rhombohedral BiInTe2 (R3m, rhombohedral), Bi_i, in the growth regime where the defect forms most readily | r2SCAN+rVV10 with HSE06 band edges (remark: further charges may be stable; The perfect crystal gains by a distortion that a defect or a carrier set off in another calculation, so it is probably unstable at 0 K, and these numbers are for the undistorted form) | formation energy (charge +1, Fermi level at VBM): 0.53 eV | formation energy (charge 0, Fermi level at VBM): 0.68 eV
As2TeSe2 (C2/m), Te on Se's site, site 4i at 0.14 0 0.97, in the growth that favours it most | r2SCAN+rVV10 with HSE06 band edges | formation energy (charge 0, Fermi level at VBM): -0.01 eV
tetragonal GaAlP2 (P-4m2, tetragonal), Gd_Ga, in the growth regime where the defect forms most readily | r2SCAN with HSE06 band edges | formation energy (charge 0, Fermi level at VBM): 2.30 eV
cubic Sc2O3 (Ia-3), Al on Sc's site, site 8a at 0 0 0, in the growth that favours it most | r2SCAN with HSE06 band edges | formation energy (charge +2, Fermi level at VBM): -0.07 eV | formation energy (charge +1, Fermi level at VBM): -0.02 eV | formation energy (charge 0, Fermi level at VBM): 0.65 eV
Mg3TeO6 (R-3), Mn on Mg's site, in the growth that favours it most | r2SCAN with HSE06 band edges | formation energy (charge 0, Fermi level at VBM): 0.75 eV
monoclinic V2Te2O9 (P21/c, monoclinic), Te_i, in the growth regime where the defect forms most readily | r2SCAN with HSE06 band edges | formation energy (charge +1, Fermi level at VBM): 1.24 eV
Sr2P6O17 (P21), Gd on Sr's site, site 2a at 0.19 0 0.38, in the growth that favours it most | r2SCAN with HSE06 band edges | formation energy (charge +1, Fermi level at VBM): -2.69 eV | formation energy (charge 0, Fermi level at VBM): 3.06 eV | formation energy (charge -1, Fermi level at VBM): 7.22 eV
monoclinic V2O3(SeO3)2 (P21/c, monoclinic), Mn_V, at (0.04, 0.17, 0.43), Wyckoff 4e, for the growth condition that minimizes the defect's E_f | r2SCAN+rVV10 with HSE06 band edges (remark: further charges may be stable) | formation energy (charge +1, Fermi level at VBM): 0.98 eV | formation energy (charge 0, Fermi level at VBM): 2.01 eV | formation energy (charge -1, Fermi level at VBM): 3.91 eV